Computed values

formula; symmetry; functional; result
Cu2Al2TeS3; No. 5; r²SCAN; "rms displacement of Te along the a axis at 298 K 0.095 Å; square root of the b-axis mean-square displacement of Te at 298 K 0.088 Å; Te c-axis RMS displacement at 298 K 0.092 Å; rms displacement of S along the a axis at 298 K 0.090 Å; square root of the b-axis mean-square displacement of S at 298 K 0.091 Å; S c-axis RMS displacement at 298 K 0.092 Å"
Ba2Zr3O8 (barium zirconium oxide); No. 12; r²SCAN; "rms displacement of Ba along the a axis at 298 K 0.082 Å; square root of the b-axis mean-square displacement of Ba at 298 K 0.089 Å; Ba c-axis RMS displacement at 298 K 0.093 Å; rms displacement of Zr along the a axis at 298 K 0.081 Å; square root of the b-axis mean-square displacement of Zr at 298 K 0.073 Å; Zr c-axis RMS displacement at 298 K 0.068 Å"
SrCa2As2 (strontium calcium arsenide); No. 164; r2SCAN+rVV10; "Sr c-axis RMS displacement at 298 K 0.104 Å; rms vibrational amplitude of strontium in a direction perpendicular to c at 298 K 0.114 Å; Ca c-axis RMS displacement at 298 K 0.115 Å; rms vibrational amplitude of calcium in a direction perpendicular to c at 298 K 0.103 Å; As c-axis RMS displacement at 298 K 0.108 Å; rms vibrational amplitude of arsenic in a direction perpendicular to c at 298 K 0.098 Å"
TiNb(PO4)3; R3c; r²SCAN; "O c-axis RMS displacement at 298 K 0.123 Å; rms vibrational amplitude of oxygen in a direction perpendicular to c at 298 K 0.121 Å"